CsRbGeCl₃Br (Amm2, #38) was studied in DFT-PBEsol, where its cell volume per atom equals 32.9 Å³/atom.